{"compound": "TaReO6(010) surface", "space_group": "Cm, monoclinic", "method": "r2SCAN+rVV10", "γ_surf [J/m2]": 1.0}
{"compound": "BaIr3P2", "space_group": "P6/mmm, hexagonal", "method": "r²SCAN", "crystallographic density Dx [g/cm^3]": 12.56, "signed distance to the hull of all other phases (positive above) [meV/atom]": 214, "cohesive energy of the solid [eV/atom]": 5.66, "total density of states (TDOS) at EF [per eV per atom]": 0.41}